Simulation summary

Crystal & Symmetry & Case & Theory & Remark & Result \\
\hline
amorphous gallium zinc oxide with an atomic Ga:Zn ratio of 1:1 & - & O atom (bonded to 1 Ga and 2 Zn; 1.73 Å from the defect) at interstitial H (charge -1; as a hydroxyl; nearest metals Zn at 2.2 Å, Zn at 2.3 Å, Ga at 2.4 Å, Ga at 2.5 Å and Zn at 2.6 Å) & DFT (r2SCAN) & such values missed their lab check; a learned potential made the glass; metals trap two of the electrons; includes a lasting rearrangement of the glass & ¹⁷O C_Q 5.70 MHz; asymmetry parameter η of the electric field gradient tensor 0.65 \\
GeAsSe & Pnna & tellurium on the selenium site & hybrid DFT (HSE06) & this charge state isn't settled & shortest Te–Ge bond length, q = +1 2.57 Å; Δr(Te) from the lattice site, q = +1 0.21 Å \\
ZnInGaO$_4$ & R3m & yttrium on the gallium site, ordered model, neutral, 1e20 defects/cm³, 300 K, relaxation-time approximation & r²SCAN + T-matrix and Boltzmann transport & this method missed its lab check; the real, disordered material conducts heat much less well & phonon mean-free-path threshold below which 50% of heat conduction occurs 200 nm \\
amorphous Si$_2$N$_2$O surface bearing 1.7 NH$_2$ groups, 3.4 OH groups and 3.4 NH groups per square nanometer & - & etch step (*NH)(*O)Si(OH)2 + H2O(g) → (*O)Si(OH)3 + *NH2 (H2O breaking the Si-N back bond; once the site has reacted with 1 H2O), at the Si that starts bonded to O at 1.62, O at 1.63, O at 1.66 and N at 1.71 Å, whose 1.71 Å bond breaks, 1.18 nm² cell & RPBE//r²SCAN+rVV10 & not checked against measurements; its edge-sharing tetrahedra may be unusually reactive; one patch of a glass that a learned potential made; one site of one small amorphous model; the surface is metastable, as it has a lower form & product energy relative to the separated reactants 1.41 eV \\
clean Pt(111) & - & reaction AlMe2(OiPr) → AlMe(OiPr)* + Me* (dissociative adsorption), 1.07 nm² cell & rev-vdW-DF2//r²SCAN+rVV10 & not checked against measurements; its electronic state is in doubt & reaction energy from separated reactants to product -2.74 eV \\
α-Al$_2$O$_3$ & - & gold on the aluminum site, net spin 2 μB at charge 0 and 1 μB at charge -1 & HISS & - & mass-weighted structural difference ΔQ = (Σ m$_i$ ΔR_i²)^½ between charge states 0 and -1 2.87 amu^½ Å; maximum atomic displacement between charge states 0 and -1 0.18 Å \\
Ir & Fm$\bar{3}$m & interstitial argon diffusion, at the highest saddle for diffusion in three dimensions, Ar next to 4 Ir, host Ir displaced off the lattice sites & DFT (r2SCAN) & - & nearest Ar–Ir separation 2.14 Å; d(Ar–V_Ir) with the vacancy at the nearest ideal Ir site 1.07 Å \\
gas-phase protolysis Co(EtCp)2 + N2H4 → Co(NH2NH)(EtCp) + EtCpH & - & EtCpH: 1-ethylcyclopentadiene & ωB97X-D3(BJ) & - & new Co–N bond length in the first product 1.84 Å; Mayer bond order of the new Co-N bond in the first product 1.42; Hirshfeld stockholder charge on the first product's cobalt atom 0.11 e; interatomic distance R(H-C) of the newly created bond in the second product 1.11 Å; Mayer bond order between the newly bonded H and C atoms in the second product 0.92 \\
substrate-free ZrO$_2$ film with a thickness of 6 cation layers, cut parallel to the (001) plane of the polar Pca21 crystal & - & polar axis c, at +1.5% biaxial strain, with 1 × (OH⁻ added on the positive face and H⁺ added on the negative face) per 27 Å² cell & r²SCAN+rVV10 & not checked against measurements; rough, as the bare film leaves this phase & reaction energy relative to the bare film per pair of charges added to the surfaces, with uptake of H$_2$O (negative if favorable) -1.173 eV \\
bulk Y$_2$O$_3$ crystal & Ia-3 & etch reaction 1/2 Y2O3(s) + 3 CF3COOH(g) → Y(CF3COO)3(g) + 1.5 H2O(g) & RPBE//r²SCAN+rVV10 & only r2SCAN+rVV10 has a lab check's verdict & overall reaction energy, normalized per atom removed -0.20 eV \\
atomic Cl on PtSi(011) (axes b < a < c, Si-terminated) precovered with 4.4 PF$_3$ per square nanometre & - & 1.58 nm² cell & r²SCAN+rVV10//rev-vdW-DF2 & the same calculation in rev-vdW-DF2 missed its lab check on clean surfaces; the layer has a lower arrangement that the search missed; the search may have missed a lower arrangement of the layer & adsorption energy E$_{ads}$ (negative = bound) -4.01 eV \\
amorphous SiO2 of ordinary density, built by bond switching & - & reaction Si-O + HCl → Si-Cl + H-O of one molecule with one Si-O bond, at one 1.62 Å bond picked for a low transition state, with the attacked Si bonded to 4 O, and the leaving O to 2 Si at an angle of 122° to the bond & r²SCAN+rVV10 & this method missed its lab check on reaction energies; the glass is a bond-switching model; the attacked bond doesn't fully break & E(product) − E(empty glass) − E(free molecule) 0.16 eV \\
gaseous TeH(NHMe) & - & name: hydrido(methylamido)tellurium & binary-encounter-Bethe (BEB) theory on G0W0 levels//ωB97X-D3(BJ) & this method missed its lab check & peak value of the total electron ionisation cross-section Q$_{ion}$ 11.6 Å² \\
AlH3(N(CH3)3) adsorbed on Al/Rh-terminated RhAl(110) precovered with 15.8 Al per nm² & - & 1.01 nm² cell & rev-vdW-DF2 & the surface itself rearranges; an adsorbed state may be short-lived & minimum Al-Al bond length between adsorbate and surface 2.75 Å; closest H(ads)–Al(surf) contact 1.72 Å; adsorbate Al–N bond length 2.15 Å; adsorbate C–N bond length 1.48 Å; d$_{max}$(Al-H) within the adsorbate 1.80 Å \\
second intermediate in the aqueous cleavage of the Si-F bond of Si(OH)3-F by acid hydrolysis with H3O⁺ & - & 6 further explicit waters, etchant at 1 mol/L, associative path; at this point: adduct & B3LYP-D4/C-PCM & - & Si–F distance to the leaving group 1.771 Å \\
a parallel bilayer of GaS sliding from AbbA BccB to AbbA CaaC stacking & - & under a vertical pressure of 2 GPa, sites lettered from the bottom, anions in capitals & r²SCAN+rVV10 & this method missed its lab check & shear domain-wall width w from the Frenkel-Kontorova (FK) model 3.14 nm \\
short-circuited Ru(0001)/Pca2_1-ZrO$_2$(111)/Ru(0001) heterostructure & - & 6 cation planes thick, hcp Ru strained to fit the film, abrupt single-domain model, polarization counted from cubic fluorite, with 1/2 O removed for each outermost cation at its top interface, polarized away from the top interface & r²SCAN+rVV10 & not checked against measurements & polarization along the film normal for the mid-film structure at zero electric field, with respect to cubic fluorite 37.4 μC/cm2; electric displacement field at the center of the film 38.7 μC/cm2; mid-film ε$_⊥$ (vs. bulk clamped to the film's in-plane lattice) -0.1 %; average out-of-plane polar cation–anion displacement in the bulk 0.17 Å \\
rutile TiO$_2$ & - & ruthenium on the titanium site, charge +3, spin 1/2, about Cs symmetry, nucleus: Ru with 6 O at 1.74 to 2.13 Å, part of the defect and with the most spin & hybrid DFT (HSE06) & - & N↑ − N↓ in the atom's Voronoi cell 0.748 electrons; s-orbital spin population in the atom's PAW sphere 0.003 electrons; spin-up minus spin-down p occupation in the atom's PAW sphere 0.002 electrons; N$_d$↑ − N$_d$↓ in the atom's PAW sphere 0.749 electrons \\
H transfer from adsorbed (CH$_3$)$_3$CNH$_2$ to the surface, leaving adsorbed CH$_3$C(CH$_2$)(CH$_3$)NH$_2$, on Rh(111) already bearing 1.9 MeCp ligands per square nanometer & - & 1.57 nm² cell & rev-vdW-DF2 & this method missed its lab check on clean surfaces' barriers & transition-state energy relative to the adsorbed reactant 0.83 eV \\
Au on Mo's site in amorphous MoN & - & mean over sites & DFT (r2SCAN) & not checked against measurements; a learned potential made the glass; other atoms move most in some hops; some hops end in hardly any well; sites were chosen for an easy hop of the host's atom & migration energy for exchange with a neighbouring Mo vacancy 0.43 eV \\
4H-SiC & P63mc & Al on Si's site next to B on C's site, 4H polytype, charge -1, spin 1/2, on the hexagonal site of Si and the quasi-cubic site of C, about Cs symmetry, nucleus: C with 3 Si at 1.85 Å and 1 Al at 1.96 Å, 3.29 Å from the atom with the most spin & hybrid DFT (HSE06) & - & isotropic HFCC for ¹³C 9.63 MHz; dipolar ¹³C hyperfine coupling constant T (A∥ = a$_{iso}$ + 2T) 3.41 MHz; N↑ − N↓ in the atom's Voronoi cell 0.030 electrons; s-orbital spin population in the atom's PAW sphere 0.002 electrons; spin-up minus spin-down p occupation in the atom's PAW sphere 0.017 electrons \\
near-interface Ga dangling bond (3 × N back bonds) with NH$_2$ added, SiO$_2$ on polar GaN faces & - & 0.7 Å into the GaN from interface 1, the Ga face, (0001), of GaN against SiO2 & TASK & one site in one model; a metastable level in HSE06; a lower structure may be missing; the passivant also bonds to other atoms; its depth differs with its charge; the same calculation in HSE06 missed its lab check & (+2/+1) charge transition level above the VBM of GaN 0.11 eV \\
zinc-blende Si$_{0.5}$Ge$_{0.5}$ & F$\bar{4}$3m & tantalum on the silicon site, an ordered alloy, charge 0, spin 1/2, about D2d symmetry, nucleus: Ge with 3 Si at 2.39 to 2.40 Å and 1 Ta at 2.53 Å, 2.53 Å from the atom with the most spin, mean of 4 alike & hybrid DFT (HSE06) & - & N↑ − N↓ in the atom's Voronoi cell 0.015 electrons; s-orbital spin population in the atom's PAW sphere -0.004 electrons; spin-up minus spin-down p occupation in the atom's PAW sphere -0.015 electrons; N$_d$↑ − N$_d$↓ in the atom's PAW sphere 0.007 electrons \\
single W adatom on 1.5% biaxially tensile-strained Al(111) & - & - & RPBE & not checked against measurements & minimum activation energy for surface diffusion by hopping 0.500 eV; E$_a$ (exchange mechanism, adatom with surface atom) 0.107 eV \\
glassy Zn$_2$SiO$_4$ & - & reaction Si-O + HCl → Si-Cl + H-O of one molecule with one Si-O bond, at one 1.63 Å bond picked as typical, with the attacked Si bonded to 4 O, and the leaving O to 1 Si and 2 Zn at angles of 122° and 129° to the bond & PBE0-D3(BJ) on r²SCAN+rVV10 geometries & the same calculation in r2SCAN+rVV10 missed its lab check on reaction energies; a learned potential made the glass; other bonds change too; the search is unsure in glasses with a metal; the molecule falls apart with no barrier & E(product) − E(empty glass) − E(free molecule) 1.61 eV \\
a-InGaZnO (In:Ga:Zn = 2:3:1) & - & O atom (bonded to 1 In and 2 Ga; 3.63 Å from the defect) at interstitial H (charge -1; as a hydroxyl; nearest metals In at 2.6 Å, In at 2.7 Å, In at 2.7 Å, In at 2.8 Å and In at 2.9 Å) & DFT (r2SCAN) & such values missed their lab check; a learned potential made the glass; it may ionize in a larger cell; metals trap two of the electrons, and in HSE06 such forms are almost never as stable as charge +1; includes a lasting rearrangement of the glass & ¹⁷O C_Q 5.07 MHz; asymmetry parameter η of the electric field gradient tensor 0.27 \\
a bilayer of GaSe-type Ga2SeTe (Se-Ga-Ga-Te from the bottom) on SnSe2 sliding from AbC AccA to AbC BaaB stacking & - & sites lettered from the bottom, anions in capitals, strained to a common lattice & rev-vdW-DF2 & not checked against measurements; rough, as the gap is nearly or fully closed; sensitive to the choice of valence shells & interlayer binding energy (in AbC BaaB stacking) 16.45 meV/Å²; ΔE$_{slide}$ out of AbC BaaB stacking 18.19 meV per unit cell; sliding barrier per area (out of AbC BaaB stacking) 1.387 meV/Å²; sliding energy barrier per cell from AbC AccA stacking 17.83 meV per unit cell; peak interlayer shear stress (out of AbC BaaB stacking) 328 MPa \\
a-InGaZnO (In:Ga:Zn = 1:1:2) & - & O atom (bonded to 1 Ga and 3 Zn; 2.93 Å from the defect) at an O vacancy holding one H (charge +1; as H on metal; the missing O was bonded to 1 Ga and 3 Zn; nearest metals Zn at 1.8 Å, Zn at 1.8 Å, Zn at 2.2 Å, Ga at 2.7 Å and Zn at 3.3 Å) & DFT (r2SCAN) & such values missed their lab check; a learned potential made the glass & ¹⁷O C_Q -2.22 MHz; asymmetry parameter η of the electric field gradient tensor 0.60 \\
O-doped AlP (F-43m, 6.25% of P sites substituted, 1.5×10²¹ cm⁻³) & - & periodic array of neutral dopants, at the undoped r2SCAN lattice, site symmetry 3m, no spin-orbit coupling & LAK on r²SCAN geometries & not checked against measurements & calculated average position of the spin-majority impurity-derived gap band with respect to the valence band top 1.53 eV; calculated E$_{min}$ − E$_{VBM}$ for the majority-spin impurity band in the gap 1.24 eV; calculated E$_{top}$ − E$_{VBM}$ of the majority-spin in-gap impurity band 1.59 eV; fractional occupancy f of the majority-spin impurity band within the gap 100 %; in-gap IB weight on O (majority spin, ↑) 14 %; weight on the first coordination shell of O of the majority-spin impurity band (IB) within the bandgap 37 % \\
MoS$_2$ monolayer after addition of H at an areal density of 1.4 per square nanometre & - & recoil ejection of H from the surface, kick along the outward normal to the H atom, which has 1 H-S bond to the surface and is outermost, 1.40 nm² cell at 0 K, one trajectory after a recoil of 1.239 eV & r²SCAN molecular dynamics & - & height gained by the hydrogen atom after 3.93 fs 0.52 Å; height gained by the hydrogen atom after 10.21 fs 1.01 Å; height gained by the hydrogen atom after 20.59 fs 1.56 Å; height gained by the hydrogen atom after 31.17 fs 2.01 Å \\
cyclo-CH(SiI$_3$)CHCHCHCH/CoSi$_2$(110) (Co/Si termination) & - & - & rev-vdW-DF2 & - & closest I(ads)–Co(surf) contact 2.68 Å; closest C(ads)–Si(surf) contact 1.98 Å; closest C(ads)–Co(surf) contact 2.12 Å; d$_{max}$(I-Si) within the adsorbate 2.54 Å; adsorbate Si–C bond length 1.92 Å; length of the longest C-C bond within the adsorbed species 1.55 Å \\
monoclinic HfO$_2$ & - & magnesium on the hafnium site neighboring niobium on the hafnium site, charge -2, spin 1/2, about C1 symmetry, nucleus: Hf with 7 O at 1.99 to 2.28 Å, 3.38 Å from the atom with the most spin & DD-PBE0 on HSE06 geometries & - & N↑ − N↓ in the atom's Voronoi cell 0.009 electrons \\